First-principles data

vdW-DF2 gives hcp Mg (P63/mmc) a direction-averaged ρλ of 9.086 10⁻¹⁶ Ω m², a bulk resistivity × MFP, basal plane of 9.611 10⁻¹⁶ Ω m², a ρλ along the c-axis of 8.190 10⁻¹⁶ Ω m², a Poisson's ratio (Hill) of 0.268, a longitudinal sound velocity v$_{l}$ (polycrystalline) of 5.856 km/s and a speed of sound (shear waves, polycrystal) of 3.297 km/s. When Mg (P63/mmc) is measured, the Poisson's ratio is 0.29 (>99% pure), the longitudinal speed of sound is 5700 m/s (hcp, 293 K) and the transverse speed of sound is 3.05 km/s (drawn, annealed).

PBE predicts that rhombohedral AlC$_{2}$Nb (R$\bar{3}$m, rhombohedral) has a direction-averaged ρλ of 16.19 10⁻¹⁶ Ω m², a bulk resistivity × MFP, basal plane of 15.57 10⁻¹⁶ Ω m², a ρλ along the c-axis of 17.60 10⁻¹⁶ Ω m², a Poisson's ratio (Hill) of 0.273, a longitudinal sound velocity v$_{l}$ (polycrystalline) of 8.515 km/s and a speed of sound (shear waves, polycrystal) of 4.759 km/s.

PBE predicts that rhombohedral MoNTi (R3m, rhombohedral) has a direction-averaged ρλ of 11.51 10⁻¹⁶ Ω m², a bulk resistivity × MFP, basal plane of 11.61 10⁻¹⁶ Ω m², a ρλ along the c-axis of 11.33 10⁻¹⁶ Ω m² and a Poisson's ratio (Hill) of 0.381.

PBEsol predicts that tetragonal Co$_{2}$PtSi$_{3}$ (P4/mmm, tetragonal) has a direction-averaged ρλ of 9.165 10⁻¹⁶ Ω m², a bulk resistivity × MFP, basal plane of 8.462 10⁻¹⁶ Ω m² and a ρλ along the c-axis of 10.99 10⁻¹⁶ Ω m².

PBEsol gives hexagonal NiPt (P$\bar{6}$m2, hexagonal) a direction-averaged ρλ of 5.534 10⁻¹⁶ Ω m², a bulk resistivity × MFP, basal plane of 5.293 10⁻¹⁶ Ω m² and a ρλ along the c-axis of 6.089 10⁻¹⁶ Ω m².

PBEsol gives cubic Pb$_{3}$Y (Pm$\bar{3}$m, cubic) a direction-averaged ρλ of 10.04 10⁻¹⁶ Ω m².

PBEsol predicts that WC-type CrC (P-6m2) has a direction-averaged ρλ of 12.62 10⁻¹⁶ Ω m², a bulk resistivity × MFP, basal plane of 15.02 10⁻¹⁶ Ω m², a ρλ along the c-axis of 9.570 10⁻¹⁶ Ω m², a Poisson's ratio (Hill) of 0.212, a longitudinal sound velocity v$_{l}$ (polycrystalline) of 10.47 km/s and a speed of sound (shear waves, polycrystal) of 6.328 km/s.

PBEsol gives tetragonal CoGeRuSi (P4mm, tetragonal) (in the unit cell of RuIrGeSi) a direction-averaged ρλ of 16.06 10⁻¹⁶ Ω m², a bulk resistivity × MFP, basal plane of 14.08 10⁻¹⁶ Ω m² and a ρλ along the c-axis of 22.33 10⁻¹⁶ Ω m².

PBE gives cubic Ag$_{2}$CdGe (Fm$\bar{3}$m, cubic) a direction-averaged ρλ of 11.35 10⁻¹⁶ Ω m².

PBE gives tetragonal Ge$_{3}$Ru$_{2}$ (I4/mmm, tetragonal) a direction-averaged ρλ of 12.01 10⁻¹⁶ Ω m², a bulk resistivity × MFP, basal plane of 10.37 10⁻¹⁶ Ω m² and a ρλ along the c-axis of 17.56 10⁻¹⁶ Ω m².

PBE gives rhombohedral Si$_{2}$TaZr (R$\bar{3}$m, rhombohedral) a direction-averaged ρλ of 13.04 10⁻¹⁶ Ω m², a bulk resistivity × MFP, basal plane of 12.87 10⁻¹⁶ Ω m², a ρλ along the c-axis of 13.39 10⁻¹⁶ Ω m², a Poisson's ratio (Hill) of 0.315, a longitudinal sound velocity v$_{l}$ (polycrystalline) of 5.316 km/s and a speed of sound (shear waves, polycrystal) of 2.761 km/s.

PBEsol predicts that tetragonal Al$_{2}$CuTi (P4/mmm, tetragonal) (in the unit cell of CoCuAl$_{2}$) has a direction-averaged ρλ of 10.37 10⁻¹⁶ Ω m², a bulk resistivity × MFP, basal plane of 13.40 10⁻¹⁶ Ω m², a ρλ along the c-axis of 7.147 10⁻¹⁶ Ω m², a Poisson's ratio (Hill) of 0.327, a longitudinal sound velocity v$_{l}$ (polycrystalline) of 7.869 km/s and a speed of sound (shear waves, polycrystal) of 3.989 km/s.

PBE gives Cu2Co3 (P-3m1) (on the lattice of Cu2Al3) a direction-averaged ρλ of 10.74 10⁻¹⁶ Ω m², a bulk resistivity × MFP, basal plane of 10.55 10⁻¹⁶ Ω m² and a ρλ along the c-axis of 11.15 10⁻¹⁶ Ω m².

PBEsol predicts that rhombohedral CoFe$_{2}$Pd (R$\bar{3}$m, rhombohedral) (in the unit cell of Fe$_{2}$CoNi) has a direction-averaged ρλ of 5.630 10⁻¹⁶ Ω m², a bulk resistivity × MFP, basal plane of 4.887 10⁻¹⁶ Ω m² and a ρλ along the c-axis of 8.092 10⁻¹⁶ Ω m².

PBEsol predicts that NiCuAl2 (P4/mmm) has a direction-averaged ρλ of 10.05 10⁻¹⁶ Ω m², a bulk resistivity × MFP, basal plane of 9.979 10⁻¹⁶ Ω m², a ρλ along the c-axis of 10.19 10⁻¹⁶ Ω m², a Poisson's ratio (Hill) of 0.306, a longitudinal sound velocity v$_{l}$ (polycrystalline) of 6.397 km/s and a speed of sound (shear waves, polycrystal) of 3.379 km/s.

PBE gives tetragonal C$_{2}$NbTi (P4/mmm, tetragonal) a direction-averaged ρλ of 9.642 10⁻¹⁶ Ω m², a bulk resistivity × MFP, basal plane of 9.770 10⁻¹⁶ Ω m², a ρλ along the c-axis of 9.393 10⁻¹⁶ Ω m², a Poisson's ratio (Hill) of 0.200, a longitudinal sound velocity v$_{l}$ (polycrystalline) of 9.348 km/s and a speed of sound (shear waves, polycrystal) of 5.725 km/s.

PBEsol predicts that TiCuAl (I4mm) has a direction-averaged ρλ of 12.49 10⁻¹⁶ Ω m², a bulk resistivity × MFP, basal plane of 13.49 10⁻¹⁶ Ω m², a ρλ along the c-axis of 10.87 10⁻¹⁶ Ω m², a Poisson's ratio (Hill) of 0.281, a longitudinal sound velocity v$_{l}$ (polycrystalline) of 6.410 km/s and a speed of sound (shear waves, polycrystal) of 3.535 km/s.

PBE predicts that rhombohedral Co$_{3}$Rh (R$\bar{3}$m, rhombohedral) has a direction-averaged ρλ of 5.741 10⁻¹⁶ Ω m², a bulk resistivity × MFP, basal plane of 5.405 10⁻¹⁶ Ω m² and a ρλ along the c-axis of 6.556 10⁻¹⁶ Ω m².

PBEsol predicts that gamma-AlTi (P4/mmm, tetragonal) has a direction-averaged ρλ of 8.639 10⁻¹⁶ Ω m², a bulk resistivity × MFP, basal plane of 8.032 10⁻¹⁶ Ω m², a ρλ along the c-axis of 10.18 10⁻¹⁶ Ω m², a Poisson's ratio (Hill) of 0.248, a longitudinal sound velocity v$_{l}$ (polycrystalline) of 7.440 km/s and a speed of sound (shear waves, polycrystal) of 4.306 km/s. Measurements on AlTi (γ, P4/mmm) find a Poisson's ratio of 0.238.

PBEsol predicts that hexagonal ordered MoAs$_{0.5}$P$_{0.5}$ (P$\bar{6}$m2, hexagonal) has a direction-averaged ρλ of 11.21 10⁻¹⁶ Ω m², a bulk resistivity × MFP, basal plane of 12.83 10⁻¹⁶ Ω m², a ρλ along the c-axis of 8.951 10⁻¹⁶ Ω m², a Poisson's ratio (Hill) of 0.255, a longitudinal sound velocity v$_{l}$ (polycrystalline) of 6.880 km/s and a speed of sound (shear waves, polycrystal) of 3.947 km/s.

PBE predicts that tetragonal Mo$_{2}$TaTi (P4/mmm, tetragonal) has a direction-averaged ρλ of 5.017 10⁻¹⁶ Ω m², a bulk resistivity × MFP, basal plane of 4.958 10⁻¹⁶ Ω m², a ρλ along the c-axis of 5.140 10⁻¹⁶ Ω m², a Poisson's ratio (Hill) of 0.417, a longitudinal sound velocity v$_{l}$ (polycrystalline) of 4.770 km/s and a speed of sound (shear waves, polycrystal) of 1.804 km/s.

PBEsol gives Hf2CrCN2 (I4/mmm) (on the lattice of Hf2TiCN2) a direction-averaged ρλ of 12.43 10⁻¹⁶ Ω m², a bulk resistivity × MFP, basal plane of 10.05 10⁻¹⁶ Ω m² and a ρλ along the c-axis of 23.59 10⁻¹⁶ Ω m².

PBEsol predicts that trigonal FeMoNi (P3m1, trigonal) has a direction-averaged ρλ of 6.246 10⁻¹⁶ Ω m², a bulk resistivity × MFP, basal plane of 4.998 10⁻¹⁶ Ω m² and a ρλ along the c-axis of 12.48 10⁻¹⁶ Ω m².

PBEsol gives tetragonal AlIrMo$_{2}$ (P4/mmm, tetragonal) a direction-averaged ρλ of 16.61 10⁻¹⁶ Ω m², a bulk resistivity × MFP, basal plane of 13.09 10⁻¹⁶ Ω m², a ρλ along the c-axis of 35.92 10⁻¹⁶ Ω m², a Poisson's ratio (Hill) of 0.305, a longitudinal sound velocity v$_{l}$ (polycrystalline) of 5.811 km/s and a speed of sound (shear waves, polycrystal) of 3.079 km/s.